Formula & System & Theory & Remark & ε(+2/+1) − E_VBM, 4H-SiC [eV] \\
\hline
missing O atom near the interface of SiO2 with 4H-SiC(11-20) & within a-SiO2, 3.9 Å beyond interface 1, first shell of 2 Si & HISS & one site in one model; a metastable level in HSE06; not converged with the cell's size; the same calculation in HSE06 missed its lab check & 0.94 \\